First-principles data

We ran r²SCAN on monoclinic ordered Al₀.₂In₀.₈P₀.₄Sb₀.₆ (No. 8) and found that its formation energy is -0.28 eV per atom.